Computed values

monoclinic thorium plutonium sulfide (Th₂PuS₃) (C2/m) by r2SCAN => mean Bader basin volume (Th) 22.9 Å³, mean Bader basin volume (Pu) 21.0 Å³, mean Bader basin volume (S) 23.9 Å³